Calculated properties

Pt₂Sc₃Sn₃ (P6̄2m) | PET-OMat-S (machine-learned potential) | energy of formation -0.91 eV/atom
FeMn₃Ni₁₂ (Cmmm), neutral Ni vacancy (site 4 of 5), 32-atom cell, from the pure elements | PET-OMat-S (machine-learned potential) | defect formation energy 1.82 eV